the RPA on a reaction (on r2SCAN's orbitals) gives K2PdH4 (#139) a RPA mean reaction energy for full H2 release of 1.05 eV per molecule.

the RPA on a reaction (on r2SCAN's orbitals, with some energies from r2SCAN) gives MgNi2H3 (#64) (reaction: emptying_H2) (remark: with the correction of another form of a product) a RPA mean reaction energy for full H2 release of 0.13 eV per molecule.